We ran PET-OMat-S (machine-learned potential) on Y3CoZn2 (P4/mmm) and found that its min. optical phonon freq. at Γ (imag. as negative) is 63.27 cm-1.
We ran r2SCAN on W2RuNi (Pmm2) (+1% uniaxial strain parallel to [001]) and found that its min. optical phonon freq. at Γ (imag. as negative) is 74.46 cm-1.
When Ba2MgInZn2Ga4 (C222) is calculated with HSE06, the min. optical phonon freq. at Γ (imag. as negative) is 54.78 cm-1.
We ran PET-OMat-S (machine-learned potential) on Na2YSbTe4 (P2/m) and found that its min. optical phonon freq. at Γ (imag. as negative) is 40.24 cm-1.